- gaseous In(C9H11F6N2O)(Me)2 (C9H11F6N2O has SMILES CN(C)CCN=C(C=C([O-])C(F)(F)F)C(F)(F)F), from the crystal with space group P21/c, 4 formula units per primitive cell, an ordered model of a disordered crystal: rev-vdW-DF2 total dipole moment μ_tot 7.71 D, lowest harmonic wavenumber 18 cm^-1, mean In–O bond distance 2.292 angstrom, mean In–N bond distance 2.438 angstrom, mean In–C bond distance 2.164 angstrom
- gaseous MnOF, name: fluorooxomanganese: ωB97M-V without VV10//ωB97X-D3(BJ) (remark: spin-contaminated) μ_tot 0.04 D
- gaseous Ru(OAc)2, name: bis(acetato)ruthenium: ωB97M-V without VV10//ωB97X-D3(BJ) μ_tot 0.15 D
- tungsten–osmium neutral-atom pair in isolation, lowest state found, a positive value means Os is the positive end of the dipole: scalar-relativistic r2SCAN permanent dipole moment (PDM) at R = 1.6 Å -0.72 D, permanent dipole moment (PDM) at R = 1.8 Å -1.04 D, permanent dipole moment (PDM) at R = 2 Å -1.74 D